Computed values

LaMoGa [Imma] by r2SCAN meta-GGA => calculated band-gap energy 0.0 eV
Ba2CuNbO6 [Fm-3m] by HSE06 hybrid DFT => calculated band-gap energy 2.1 eV
VPbCsSe$_4$ [P2$_1$2$_1$2$_1$] by HSE06 hybrid DFT => calculated band-gap energy 2.1 eV
CdPb$_3$TeSe$_3$ [Pm$\bar{3}$m] by HSE06 with spin-orbit coupling => calculated band-gap energy 0.0 eV